Calculated properties

At the r2SCAN meta-GGA level, an O atom (bonded to 2 In and 2 Zn; 3.56 Å from the defect) at interstitial H (charge -1; as a hydroxyl; nearest metals Ga at 2.5 Å, In at 2.6 Å, In at 2.8 Å, In at 2.8 Å and In at 3.1 Å) in low-density a-InGaZnO4 (ρ = 5.24 g/cm³) (remark: not checked against measurements; a learned potential made the glass; metals trap two of the electrons, and in HSE06 such forms are almost never as stable as charge +1; without the cell's charged background, about 0.2 eV higher per unit of positive charge; with the core hole its sign may differ) shows an initial-state O 1s binding energy relative to the average for oxygen in the defect-free film of -0.36 eV and an O 1s binding energy shift in the initial-state approximation, relative to the same atom without the defect of 0.01 eV.